Within r²SCAN+U, olivine-type CoPO4 is found to have a V/N of 11 A^3/atom.

Within r²SCAN+rVV10, elpasolite UNaCs2Cl6 is found to have a V/N of 32 A^3/atom.

rhombohedral Zr2RhSe6 (R-3, #148) was studied in r²SCAN, where its V/N equals 25 A^3/atom.

tetragonal Fe3Tl4Cl12 (I4/mmm, #139) was studied in r²SCAN+U+rVV10, where its total magnetic moment per atom equals 0.0 μB/atom.

tetragonal Sn2Mn2MgSr (P4/nmm, #129) was studied in r²SCAN, where its site magnetic moment (max.) equals 4.24 μB, its μ_0M_s equals 0.00 T and its energy change from FM to the most stable non-FM ordering equals -187 meV per magnetic atom.

Within r²SCAN, monoclinic ZnNi2B (C2/m, #12) is found to have a K_0 of 193 GPa.

trigonal Th5Bi2S13 (P-3m1, #164) was studied in HSE06, where its theoretical band gap equals 1.3 eV.

Within PBE, tetragonal Mg4GdCa4 (I4/mmm, #139) is found to have a K_0 of 26 GPa.

Within r²SCAN, AgErSe2 (P212121) is found to have an enthalpy of formation of -1.4 eV atom⁻¹.

Within HSE06, hexagonal BiTlPo2 (P63/mmc, #194) is found to have a theoretical smallest direct band-gap energy E_g,dir of 0.42 eV.

Cs2Cu4ClF11 (C2) was studied in r²SCAN, where its site magnetic moment (max.) equals 0.97 μB, its μ_0M_s equals 0.00 T and its energy change from FM to the most stable non-FM ordering equals -45 meV per magnetic atom.

hexagonal GdLiCs2I6 (P63mc, #186) was studied in PBE, where its enthalpy of formation equals -1.5 eV atom⁻¹.